Simulation summary

Formula  Space group  Case  Theory  Remark  Result
CdHg₂Te₃  C2  +1.5% uniaxial strain along [100]  DFT (PBEsol)  -  cell length a 7.908 Å; b 4.520 Å; lattice parameter c 10.16 Å; mass density 8.206 g/cm^3; nearest-neighbor distance averaged over all atoms 2.748 Å; min. Cd–1NN distance 2.805 Å
GeBiSbSe₄  -  nanosheet  DFT (PBE)  doubtful  E_vac − E_F 4.94 eV